| Formula | Symmetry | Theory | Result | experiment |
|---|---|---|---|---|
| kesterite Cu2ZnSiS4 | I-4 | r2SCANh | electronic permittivity 6.22; lowest optical vibration at Γ 79 cm⁻¹; highest vibration at Γ, with the longitudinal shift 532 cm⁻¹ | - |
| B3 MgO | - | DFT (r2SCAN) | electronic permittivity 2.85; lowest optical vibration at Γ 509 cm⁻¹; highest vibration at Γ, with the longitudinal shift 714 cm⁻¹; mean frequency of the polar vibrations 509 cm⁻¹ | MgO (Fm-3m): electronic permittivity 2.95 (square of refractive index) |
| KClO4 | F-43m | hybrid DFT (HSE06) | electronic permittivity 1.95; lowest optical vibration at Γ -90 cm⁻¹; highest vibration at Γ, with the longitudinal shift 1203 cm⁻¹ | - |
| CrTiSbO₆ | P-42₁m | HSE06, on the structure from r2SCAN+U | electronic permittivity 4.86 | - |
| MgPt3O6 | Cmmm | hybrid DFT (HSE06) | electronic permittivity 7.50; lowest optical vibration at Γ 137 cm⁻¹; highest vibration at Γ, with the longitudinal shift 776 cm⁻¹ | - |
| CdAlSbTe | R3m | DFT (r2SCAN) | electronic permittivity 9.05; lowest optical vibration at Γ 40 cm⁻¹; highest vibration at Γ, with the longitudinal shift 316 cm⁻¹ | - |
| BaY2O4 | Pnma | r2SCAN0 | electronic permittivity 3.65; lowest optical vibration at Γ 58 cm⁻¹; highest vibration at Γ, with the longitudinal shift 603 cm⁻¹ | - |
| YCuW₂O₈ | P2/c | hybrid DFT (HSE06) | electronic permittivity 4.57; lowest optical vibration at Γ 43 cm⁻¹; highest vibration at Γ, with the longitudinal shift 934 cm⁻¹ | - |
| LiZnP | F-43m | HSEsol | electronic permittivity 8.43; lowest optical vibration at Γ 243 cm⁻¹; highest vibration at Γ, with the longitudinal shift 432 cm⁻¹ | - |
| Sr₂Ge₃O₈ | P2₁/c | r2SCAN0 | electronic permittivity 2.72; lowest optical vibration at Γ 41 cm⁻¹; highest vibration at Γ, with the longitudinal shift 955 cm⁻¹ | - |
| Gd₇Ti₈O₂₆ | P1 | HSE06, on the structure from r2SCAN+U | electronic permittivity 4.57 | - |
| Zr₃SiO₈ | I-42m | DFT (r2SCAN) | electronic permittivity 4.62; lowest optical vibration 131 cm⁻¹; highest vibration at Γ, with the longitudinal shift 926 cm⁻¹; largest principal refractive index 2.17; largest principal Born charge of Zr 6.21 e | - |
| MgZnSnO₄ | Imma | r2SCANh | electronic permittivity 3.49; lowest optical vibration at Γ 119 cm⁻¹; highest vibration at Γ, with the longitudinal shift 712 cm⁻¹ | - |
| Li₂Ta₄O₁₁ | R-3c | r2SCANh | electronic permittivity 4.44; lowest optical vibration at Γ 62 cm⁻¹; highest vibration at Γ, with the longitudinal shift 931 cm⁻¹ | - |
| Na3WN3 | Cc | DFT (r2SCAN) | electronic permittivity 4.21; lowest optical vibration at Γ 53 cm⁻¹; highest vibration at Γ, with the longitudinal shift 1004 cm⁻¹; lowest polar vibration 53 cm⁻¹; static birefringence 0.507 | - |
| Ga₂SiTe | I-42d | HSEsol | electronic permittivity 11.57; lowest optical vibration at Γ 64 cm⁻¹; highest vibration at Γ, with the longitudinal shift 421 cm⁻¹ | - |
| HgZnS2 | R3m | HSE06+D3 | electronic permittivity 6.27; lowest optical vibration at Γ 39 cm⁻¹; highest vibration at Γ, with the longitudinal shift 353 cm⁻¹ | - |
| Mg2CdO3 | Immm | r2SCAN0 | electronic permittivity 3.43; lowest optical vibration at Γ 139 cm⁻¹; highest vibration at Γ, with the longitudinal shift 675 cm⁻¹ | - |
| Cs₂Ti₅O₁₁ | C2/m | r2SCANh | electronic permittivity 3.72; lowest optical vibration at Γ 40 cm⁻¹; highest vibration at Γ, with the longitudinal shift 963 cm⁻¹ | - |
| La₂O₂(SO₄) | C2/c | r2SCANh | electronic permittivity 3.45; lowest optical vibration at Γ 86 cm⁻¹; highest vibration at Γ, with the longitudinal shift 1230 cm⁻¹ | - |
| KLi6TaO6 | R-3m | hybrid DFT (HSE06) | electronic permittivity 3.09; lowest optical vibration at Γ 100 cm⁻¹; highest vibration at Γ, with the longitudinal shift 749 cm⁻¹ | - |
| MgZn₂S₃ | Cmc2₁ | B3LYP | electronic permittivity 4.59; lowest optical vibration at Γ 79 cm⁻¹; highest vibration at Γ, with the longitudinal shift 384 cm⁻¹ | - |
| spinel CoCr₂O₄ | Fd-3m | HSE06, on the structure from r2SCAN+U | electronic permittivity 4.71 | - |
| CaThN2 | R-3m | r2SCANh | electronic permittivity 6.43; lowest optical vibration at Γ 126 cm⁻¹; highest vibration at Γ, with the longitudinal shift 566 cm⁻¹ | - |